Computed values

HSE06 run on C in Fd-3m, boron at a substitutional site paired with boron at a substitutional site, charge-state-specific ground-state geometry finished: lowest diagonal component of the elastic dipole tensor in its principal axes, for charge state -1 and a Fermi level at the valence band edge (positive if it swells the crystal) = 6.9 eV, elastic dipole tensor, middle principal component, q = -1, EF at VBM, positive if the defect expands the lattice = 13.5 eV, P1 in the -1 charge state for EF = Ev (elastic dipole principal values ordered P1 ≥ P2 ≥ P3, positive for dilatation of the crystal) = 13.5 eV
r2SCAN+rVV10 run on OH-terminated amorphous Al2O3 (7.2 OH nm⁻²), surface O atom (bonded to 2 Al; accepting an H bond from N; 2.4 Å below the adsorbate-free surface's top heavy atom) beside reacted W(NtBu)2(NMe2)2 (turned into C12H31N4W (with H from the slab, on O)), surface coverage 0.45 nm⁻² (remark: one small patch, and a learned potential made the glass; the surface is metastable, as it has a lower form; other products may be lower) finished: distance from O to its nearest bonded Al neighbour = 1.74 Å, maximum bond distance r_max(O–Al) = 1.79 Å, H···A contact length of the accepted hydrogen bond (D = N) = 1.81 Å
r2SCAN+rVV10 run on bare TiN (100) substrate, surface Ti atom (bonded to 5 N, and to 2 N of the adsorbate; 0.2 Å above the adsorbate-free surface's top heavy atom) beside intact adsorbed N2O, surface coverage 0.86 nm⁻² (remark: at best metastable, as a reacted form is lower) finished: distance from Ti to its nearest bonded N neighbour = 2.16 Å, maximum bond distance r_max(Ti–N) = 2.30 Å, minimum substrate–adsorbate bond length d(Ti–N) = 1.94 Å, d_max(Ti–N) to the adsorbate = 2.25 Å
HSE06 run on diamond cubic Si in Fd-3m, Sn on Si's site next to interstitial C, in its lowest form at each charge (remark: a charge isn't stable at this strain) finished: ΔEf at -2% biaxial strain in the (001) plane, lowest-energy defect orientation, q = -1, EF = E_VBM = -223 meV, ΔEf at +2% biaxial strain in the (001) plane, lowest-energy defect orientation, q = -1, EF = E_VBM = -654 meV
r2SCAN-D4//ωB97X-D3(BJ) run on gaseous Ta(NMe2), name: (dimethylamido)tantalum (remark: the singlet is spin-contaminated, so the true gap is probably about twice this) finished: Eel(S = 0) − Eel(S = 1) = 0.37 eV
r2SCAN+rVV10 run on wurtzite-type Al0.75Sc0.25N containing Zr at 6.25% of cation sites and charge-balancing cation vacancies at 2.08% of cation sites, film orientation (0001), +1% biaxial strain, single quasi-random Al32Sc12Zr3N48 supercell, mono-domain (remark: not checked against measurements) finished: C11 = 294 GPa, C12 = 146 GPa, C13 = 125 GPa, C33 = 201 GPa, C44 = 112 GPa
r2SCAN+rVV10 run on clean ruthenium (0001) surface, HfCl4 adsorbed on a full inhibitor layer of aniline (bound by aniline → C6H6N* + ½ H2; 1.9 per nm²), supercell area of 1.57 nm² (remark: not checked against measurements) finished: molecular adsorption energy (negative if bound) = -3.33 eV
HSE06//r2SCAN+rVV10 run on 4H-SiC(0001), with one OH on each top Si atom (remark: an idealized termination; a thin slab's edges, which may be those of its other face) finished: VBM vs. vacuum = -6.28 eV, conduction band minimum relative to the vacuum level = -2.91 eV
r2SCAN+rVV10 run on a-SiCN:H (39 at.% H, Si36N22C28H54), reaction Si-N + CH3OH → Si-OCH3 + H-N of one molecule with one Si-N bond, at one 1.76 Å bond picked as typical, with the attacked Si bonded to 4 N, and the leaving N to 1 H and 2 Si at angles of 112° and 113° to the bond, with the molecule beside it, before it reacts (remark: the glass is a bond-switching model) finished: net charge on the attacked Si by Bader partitioning = 3.08 e, net Bader charge on the departing N = -2.01 e, atoms-in-molecules (AIM) net charge of the molecule's oxygen = -1.21 e, Bader charge on the transferred H atom = 0.62 e
r²SCAN run on Cu in Fm-3m, unsupported 1.24-nm-thick nanosheet with (111) faces, made, 6-atomic-layer slab, ordered H adsorption on the top side at a coverage of 9 × 10¹⁴ atoms/cm², conduction along [1-21] at 300 K (remark: not checked against measurements) finished: width-normalised Sharvin conductance GSh/W = 14.4 G₀/nm, ballistic conductance normalised to cross-sectional area = 0.899 ×10¹⁵ S/m², Sharvin conductance per unit area relative to the bulk value = 0.797, σ/σ_bulk in the constant relaxation time approximation with τ = τ_bulk = 0.566, ballistic conductance normalized to the clean-film value in the same crystallographic direction = 0.797
RPBE//r2SCAN+rVV10 run on δ-ZnCl2(100) surface, reaction Zn* + 2 Cl* + CO(g) → Zn vacancy + ZnCl2(CO)(g) at a top Zn atom (originally bonded to 4 Cl), cell area 1.82 nm² (remark: not checked against measurements) finished: energy change of the overall reaction per etched atom = 1.16 eV
rev-vdW-DF2 run on cleavage of hydrogen from surface-bound SiH2, with SiH and H both staying adsorbed, on CoSi2(111) terminated by silicon (remark: not checked against measurements) finished: reaction energy relative to isolated adsorbed species, without coadsorbate interactions = -0.26 eV
DD-r2SCAN run on wurtzite GaN in P63mc, technetium substituting for gallium, charge-state-specific ground-state geometry (remark: not checked against measurements) finished: relaxation volume at charge +1, Fermi level at the top of the valence band = 3.5 Å3, trace of the relaxation volume tensor for q = +1, EF at the CBM = 9.6 Å3, strain derivative of the defect formation energy, dE_f/dε, for biaxial tension in the (001) plane, q = +1, EF at the VBM = -130 meV/%, strain derivative of the defect formation energy for uniaxial stress along [100] (tensile strain positive), charge state +1, EF at the VBM, minimum over defect orientations = -49 meV/%, formation energy change per unit tensile strain under [100] uniaxial stress, highest value over orientations, q = +1, EF at the valence band maximum = -41 meV/%
rev-vdW-DF2//r2SCAN+rVV10 run on initially bare Ge(100), with buckled dimers (p(2×2)), after adsorbing 6.3 Cl per nm², reaction HCl(g) → Cl(surface) + 1/2 H2(g), 1.28 nm² cell (remark: r2SCAN+rVV10 missed its lab check on metals) finished: coverage-averaged reaction energy, 0 → this coverage = -1.10 eV
a collision-limit estimate on ωB97M(2)//PBE0-D3(BJ) run on gas-phase reaction SH2 → SH + H (remark: not checked against measurements) finished: log10 of the upper limit to the high-pressure-limit rate constant (s⁻¹) at 200 °C = -25.9, log10 of the upper limit to the high-pressure-limit rate constant (s⁻¹) at 300 °C = -18.5, log10 of the upper limit to the high-pressure-limit rate constant (s⁻¹) at 400 °C = -13.3
r2SCAN-D4//ωB97X-D3(BJ) run on gas-phase dissociation AlMe2(NEtMe) → AlMe2 + NEtMe (remark: not checked against measurements) finished: bond dissociation energy D_0 = 3.74 eV
r²SCAN run on amorphous mixed oxide of indium, gallium and zinc in the atomic proportions 4:2:3, Zn atom (neighbours O at 1.98, 2.01, 2.03 and 2.05 Å; nearest metal Zn at 3.14 Å; 2.38 Å from the defect) at interstitial H (charge +1; as a hydroxyl; nearest metals Zn at 2.3 Å, Zn at 2.4 Å, Zn at 2.4 Å, In at 2.5 Å and Ga at 3.0 Å) (remark: not checked against measurements; a learned potential made the glass; without the cell's charged background, about 0.2 eV higher per unit of positive charge; with the core hole its sign may differ) finished: initial-state Zn 1s core-level shift (CLS) from the mean Zn binding energy in the defect-free film = 0.67 eV, ΔEB(Zn 1s, initial state) with respect to the same site in the defect-free cell = 0.38 eV
PBEsol run on a-SiO2 (4.1 OH/nm²), band of the O-H stretch of hydrogen-bonded OH bonded to Si (the higher in wavenumber of 2 such; 2 modes per cell) at the reacting site after the step O-SiHCl2* + H2O → O-SiHCl(OH)* + HCl (earlier: SiHCl3 binds at O-H and loses Cl as HCl), simulation cell of 1.5 nm² (remark: not checked against measurements; one small patch, and a learned potential made the glass; the product may have lower forms; rough, from few k-points) finished: integrated IR absorption intensity per cell, summed over both in-plane polarisations = 2600 km/mol
r2SCAN+rVV10+SOC run on O on P's site in free-standing monolayer phosphorene (remark: such values missed their lab check) finished: trap level Et − Ev (+/0) = -0.28 eV, trap depth Ec − Et (+/0) = 1.31 eV, position of the +1/0 defect transition level relative to E_vac = -5.47 eV, trap level Et − Ev (0/−) = 0.80 eV, trap depth Ec − Et (0/−) = 0.24 eV, position of the 0/-1 defect transition level relative to E_vac = -4.40 eV
ωB97M-V//ωB97X-D3(BJ) run on gaseous GaCl(NH3), name: amminechlorogallium finished: Ga 4s character of the orbital vacated on vertical ionization = 46 %, Cl 3p character of the orbital vacated on vertical ionization = 30 %, Ga 4p character of the orbital vacated on vertical ionization = 12 %, N 2p character of the orbital vacated on vertical ionization = 7 %, r.m.s. radius of the orbital that loses an electron on vertical ionisation = 2.0 Å
r²SCAN run on tungsten impurity at the CSL Σ3 (112)[1-10] symmetric tilt boundary in face-centred cubic rhodium, solute coverage of one atom per 0.71 nm² (remark: only its sign was checked against measurements) finished: Rice-Wang change in work of separation per solute atom, solute at its most stable site on either fracture surface (negative if embrittling) = -0.30 eV, change in work of separation per area, solute in the most favourable surface site on either side of the fracture = -0.07 J/m2
r2SCAN-D4//ωB97X-D3(BJ) run on reactant adduct in the vapor-phase protolysis step MoOCl3 + CH3OH → MoO(CH3O)Cl2 + HCl, 2S+1 = 2 (remark: not checked against measurements) finished: H − H(separated reactants) at 298 K = -95.2 kJ mol⁻¹
ωB97M-V/SMD//B3LYP-D4 run on Si–Si bond scission by NH2O⁻ in water for the silicon model cluster SiH(SiH3)2–SiH3, 3 added explicit waters, c(etchant) = 1 mol/L, along the associative path (remark: this method missed its lab check) finished: ΔG of the reactant complex vs. separated reactants (25 °C) = 23.8 kJ mol⁻¹, first transition-state free energy referenced to the reactants at infinite separation (silicon–oxygen bond formation, 25 °C) = 27.6 kJ mol⁻¹, Gibbs free energy at 25 °C of adduct intermediate Int1 referenced to the infinitely separated reactants = 8.9 kJ mol⁻¹, relative free energy of the bond-cleaved second intermediate bearing a new group on its center (25 °C, sum of isolated reactants set to zero) = 44.9 kJ mol⁻¹, Gibbs free energy change from the separate reactants to transition state 3 (forming the Si–O bond and transferring H) at 25 °C = 65.2 kJ mol⁻¹, relative Gibbs energy of the post-reaction complex (25 °C, separated reactants as zero) = -57.6 kJ mol⁻¹
harmonic transition-state theory on RPBE//rev-vdW-DF2 run on elementary step *MoH → *Mo + *H on Mo(321) finished: lg(k_fwd/s⁻¹) at 200 °C = 11.7, lg(k_fwd/s⁻¹) at 300 °C = 12.0, lg(k_fwd/s⁻¹) at 400 °C = 12.2, log10(k_rev/s⁻¹) at 300 °C, per site at unit coverages = 11.0
r2SCAN-D4//ωB97X-D3(BJ) run on I⁻ + RuI⁺ ion-pair channel of gas-phase RuI2 under electron impact (remark: not checked against measurements) finished: thermochemical threshold Eth(0 K) = 7.65 eV
r2SCAN-D4/SMD//B3LYP-D4 run on aqueous cleavage of the Si-C bond of Si(OH)3-CH=CH2 (a cluster model of a low-k film, as made or after a plasma) by OH⁻, 3 added explicit waters, c(etchant) = 1 mol/L, along the associative path (remark: this method missed its lab check; B3LYP-D4 and ωB97M-V disagree, so the saddle may be misplaced) finished: effective activation Gibbs energy at 25 °C (maximum rise above the lowest preceding minimum, reactants included) = 114.0 kJ mol⁻¹, log₁₀(k_TST/s⁻¹) per bond (25 °C, [etchant] = 1 M) = -7.2
r2SCAN+rVV10 run on NH3 on C-type (bixbyite) Y2O3(111) after fluorination to 3.1 bridging F per square nanometre, adsorbed as the whole molecule, 0.52 per square nanometre finished: net charge of the adsorbed species by Bader partitioning = 0.03 e, adsorption-induced change in vacuum level, ΔE_vac = -0.24 eV
RPBE on r2SCAN geometries run on ZrN in Fm-3m, vacancy-mediated migration of molybdenum, Zr-site substitutional–vacancy pair, vacancy also on the Zr site (remark: the same calculation in r2SCAN missed its lab check) finished: activation energy for diffusion with a frozen-in vacancy concentration = 3.51 eV
r²SCAN run on near-interface Si dangling bond with three C neighbours in SiO2 on the polar 4H-SiC surfaces, 0.8 Å into the 4H-SiC from interface 1, the Si face, (0001), of 4H-SiC against SiO2, total charge +1, reaction: Si-H → bare Si + H in a nearby bond (remark: one path at one site in one model; a route with other bond changes is lower; an end point may not be fully relaxed; the same calculation in HSE06 missed its lab check) finished: energy of the transition state relative to the neutral passivated site alone and a hole at the valence edge of 4H-SiC = 2.45 eV
r2SCAN+rVV10 run on Co_4 adsorbed on pristine β-Si3N4(0001), no reaction with the surface (remark: this method missed its lab check; an atom lies within the surface; the surface is metastable, as it has a lower form) finished: energy of the heaped or upright form less the flat-lying form = 0.32 eV
PBEsol ΔSCF on HSE06 geometries run on HfO2/SiO2 on strained Si0.75Ge0.25(001) lattice-matched in plane to Si, O atom (bonded to 2 Si at 1.64 to 1.65 Å with an angle of 167°; 2.5 Å into the amorphous SiO2 from the Si0.75Ge0.25/SiO2 interface at the channel's lower face) in a stack (remark: atoms' shifts narrowly missed their lab check; one small model of the interface; the alloy is an ordered stand-in) finished: O 1s binding energy minus its mean inside the amorphous SiO2 on the top side of the channel = 0.19 eV, ΔE_init(O 1s) relative to the mean binding energy inside the a-SiO2 on the channel's upper face = 0.34 eV, core-hole relaxation part of the O 1s chemical shift with respect to the interior average of the amorphous SiO2 on the channel's upper surface = -0.15 eV
r²SCAN run on a-InGaZnO4 obtained at a quenching rate of 3 K ps⁻¹, Ga atom (neighbours O at 1.80, 1.81, 1.85, 2.14 and 2.23 Å; nearest metal Ga at 3.05 Å; 2.61 Å from the defect) at interstitial H (charge +1; as a hydroxyl; nearest metals Ga at 2.3 Å, Ga at 2.6 Å, In at 2.8 Å, In at 3.1 Å and In at 3.1 Å) (remark: not checked against measurements; a learned potential made the glass; without the cell's charged background, about 0.2 eV higher per unit of positive charge; with the core hole its sign may differ) finished: initial-state Ga 1s core-level shift (CLS) from the mean Ga binding energy in the defect-free film = -0.26 eV, ΔEB(Ga 1s, initial state) with respect to the same site in the defect-free cell = 0.30 eV